Simulation summary

| Compound | Symmetry | Case | Method | Remark | Net magnetic moment [μB/atom] |
|---|---|---|---|---|---|
| Fe₂PtPd | Cmmm, No. 65 | - | HSE06 | - | 1.85 |
| SrCr2C2 | I4/mmm | +1% biaxial strain in the (001) plane, other dimensions held | vdW-DF-cx | - | 0.00 |
| Pb₂Fe₂OS₂F₂ | I4/mmm, No. 139 | under an applied pressure of 6 GPa | r²SCAN | doubtful: two programs disagree under PBEsol | 0.89 |
| TiO₃ | R3̄m, No. 166 | - | GGA-PBEsol | - | 0.50 |
| CuSO4 | I-4 | - | HSE06 | - | 0.17 |
| FeIr₃ | P4/mmm, No. 123 | +3.6% equibiaxial strain in (110), other strain components zero | r²SCAN | - | 0.00 |
| RuSF | P3m1, No. 156 | - | rVV10 | - | 0.18 |
| cubic manganese hexafluorozirconate | - | biaxial ε_∥ = -1%, (001) plane | PBEsol+U | - | 0.62 |
| YFe₂GeSi | I4mm, No. 107 | biaxial ε_∥ = +0.75%, (001) plane | GGA-PBEsol | - | 0.00 |
| Sr₈Co₃Ru | Pm3̄m, No. 221 | - | HSE06 | doubtful | 0.47 |
| Ru₃CoNi₂ | Pmmm, No. 47 | in the Fe₃CoNi₂ lattice | GGA-PBEsol | - | 0.17 |
| Mn₂Fe₂PdNi | P2/m, No. 10 | - | r²SCAN | - | 2.39 |